| crystal | space group | system | method | remark | result |
|---|---|---|---|---|---|
| GaAs(110) (clean surface) | - | Ta atom (bonded to 5 Cl, and to As of the surface) of intact adsorbed TaCl5, θ = 0.74 nm⁻² | r2SCAN ΔSCF on r2SCAN+rVV10 geometries | not checked against measurements; less sure, as electrons probably drifted into a level that the hole pulls down; less sure for a transition metal in a compound | Ta 4f7/2 binding energy shift relative to Ta bonded to 5 Cl in gas-phase TaCl5 -2.72 eV; final-state contribution to the Ta 4f7/2 core-level shift relative to Ta bonded to 5 Cl in gas-phase TaCl5 -2.62 eV |
| free-standing GeO2(001) (α-PbO2-type parent phase, Pbcn, No. 60, thickness of 6 cation layers) | - | Miller indices referred to a 4.3 × 5.3 × 4.8 Å cell, 2×1 surface cell, 2 HF adsorbed per 46 Å² cell on each surface | r2SCAN+rVV10 | not checked against measurements | surface energy (mean of both faces, relative to the crystal and free HF at 0 K) 0.5 J m⁻²; relative energy (bulk P42/mnm rutile plus free HF at 0 K taken as zero) 214.8 meV per cation; ΔE_bulk of the parent crystal vs. rutile (P42/mnm) 99.7 meV per cation; E_ads per HF on the clean slab (negative if exothermic) -1.777 eV |
| perovskite CaTiO3 with 1 Bi for Ca and 1 Li for Ca in 8 formula units | - | lowest arrangement found, stress-free, space group Pm, pseudocubic axes a ≤ b ≤ c, single domain at 0 K and fixed strain | LDA | the same calculation in r2SCAN+rVV10 missed its lab check; the perovskite cell's tilts and polarity may come from its cation order; the cell is polar, so this may be a frozen ferroelectric's response; r2SCAN+rVV10 overestimates undoped CaTiO3's permittivity | minimum principal static relative permittivity 56.3; middle eigenvalue of the static dielectric tensor 122; largest principal zero-frequency dielectric constant 132 |
| amorphous In-Ga-Zn-O (In:Ga:Zn = 2:3:1) | - | O atom (bonded to 1 In and 2 Ga; 3.90 Å from the defect) at an O vacancy (charge 0; the missing O was bonded to 3 In; nearest metals In at 1.8 Å, In at 2.0 Å, In at 2.5 Å, Zn at 3.4 Å and Ga at 3.5 Å) | r²SCAN | such values missed their lab check; a learned potential made the glass | C_Q (e²qQ/h) of ¹⁷O 4.16 MHz; quadrupolar asymmetry parameter ηQ 0.72 |
| zero-bias junction of FE Hf0.5Zr0.5O2(001) (Pca2_1) with Ti-terminated TiN(111) on both sides | - | 8 cation planes thick, ordered alloy, rock-salt TiN strained to fit the film, abrupt single-domain model, polarization counted from cubic fluorite, with Ru in place of the metal of the electrode's first plane at its top interface, polarized away from the top interface, at the interface that the polarization points away from | r2SCAN+rVV10 | not checked against measurements; the film became distorted at an interface; the film reconstructed here | distance between the film's outermost cation plane and the first electrode plane 2.67 angstrom; electrode rumpling (first atomic layer) 0.33 angstrom; areal Bader charge density of the nearer half of the electrode 2.89 e/nm²; mean Bader charge on the outermost oxygen atoms of the film -1.23 e; largest outward offset of the film's O from its terminal cation layer 1.50 angstrom |
| (001)Si/SiO2 structure | - | added S atom (bonded to 1 Si at 2.05 Å; 0.6 Å into the amorphous SiO2 from the interface) at a Si dangling bond (backed by three Si, a model of the Pb1 centre) with added S (charge -1; at the interface) in a stack | HSE06 ΔSCF | atoms' shifts narrowly missed their lab check; one small model of the interface | S 2p3/2 peak position in binding energy (zero at the Si VBM, one-point experimental calibration) 158.78 eV |
| alpha-alumina | - | Cl-Y pair (Cl_{O}–Y_{Al}), lowest-energy configuration for each charge state | HSE06 | not checked against measurements | trap level Et − Ev (+2/+1) 0.29 eV; dε(+2/+1)/dP, referenced to the VBM -11 meV/GPa; linear pressure coefficient of E_CBM − ε(+2/+1) 62 meV/GPa |
| 3C-SiC | F-43m | B on C's site next to B on Si's site, 3C polytype, charge +1, spin 1/2, about Cs symmetry, nucleus: C with 4 Si at 1.88 to 1.89 Å, 6.16 Å from the atom with the most spin, mean of 2 alike | r2SCAN on HSE06 geometries | probably depends on the cell's size | atomic spin population (Voronoi partitioning) 0.022 electrons |
| α-cristobalite SiO2 (101) bearing 2.4 Me3SiO groups/nm² and 2.4 OH/nm² | - | reaction O-H* + ZnEt2 → O-ZnEt* + C2H6 (first ligand exchange), periodic cell with a 1.63 nm² cross section | r2SCAN+rVV10 | - | highest occupied level of the slab relative to the vacuum level before the reaction -6.86 eV; position of the initial slab's lowest empty electronic state relative to E_vac -0.94 eV; surface-normal dipole of the simulation cell at the TS minus that of the surface before reaction (positive outwards) 0.17 e Å |
| β-silicon nitride | P63/m | As substituting for N (As_{N}), 6h N site, charge -2, As relaxed off-centre, no free-carrier scattering, 1×10²⁰ cm⁻³, direction-averaged | r2SCAN + T-matrix and Boltzmann transport | this method missed its lab check on dopants that give free carriers; the defect's scattering is probably a little low; may not be converged in the phonon mesh; this method makes the pure crystal's conductivity far too high | kL (T = 200 K) 87.8 W/mK; kL (T = 400 K) 50.7 W/mK; kL (T = 600 K) 38.3 W/mK |
| the gas-phase dissociation BMe2(NiPr2) → BMe2 + NiPr2 | - | - | ωB97M-V//ωB97X-D3(BJ) | not checked against measurements | energy required to break the bond at T = 0 K 5.16 eV |
| the reaction CH3CH2I* → CH3CHI* + H* on Ru(0001) precovered with 5.9 CH3 per nm² | - | 1.02 nm² cell | rev-vdW-DF2 | this method missed its lab check on clean surfaces' barriers; the barrier may be too high, as the path starts above the reactants' lowest state; any barrier to entering the layer is left out | apparent activation energy relative to the gas-phase reactant 0.08 eV |